Simulation summary

clean (10-10) surface of wurtzite ZnO, surface Zn atom (bonded to 3 O, and to N of the adsorbate; 0.1 Å above the adsorbate-free surface's top heavy atom; one of 3 alike) beside the adsorbed product of the step Hf(NMe2)3* → Hf(NMe2)2* + NMe2* (earlier: Hf(NMe2)4 dissociates at its bond to NMe2), areal coverage of 0.75 per square nanometer
functional: PBEsol ΔSCF on r2SCAN+rVV10 geometries
remark: its lab check passed, but had no case like this; its calibration, in a metal, may not carry over; the product may have lower forms
Zn 2p3/2 XPS binding energy referred to the vacuum level of the surface before adsorption and calibrated to a single measured peak: 1026.32 eV

bare a-InGaZnO4, surface Zn atom (bonded to 3 O, and to O of the adsorbate; 1.6 Å below the adsorbate-free surface's top heavy atom) beside intact adsorbed H2O, areal coverage of 0.86 per square nanometer
functional: HSE06 ΔSCF on r2SCAN+rVV10 geometries
remark: its lab check passed, but had no case like this; one small patch, and a learned potential made the glass; its calibration, in a metal, may not carry over; at best metastable, as a reacted form is lower
Zn 2p3/2 XPS binding energy referred to the vacuum level of the surface before adsorption and calibrated to a single measured peak: 1027.75 eV